Calculated properties

When Cu (copper) (space group Fm-3m) is calculated with DFT-LDA, the N(E) within ~0.2 eV of E_F is 0.306 states/eV per atom and the mean Fermi speed is 10.83 10⁵ m/s.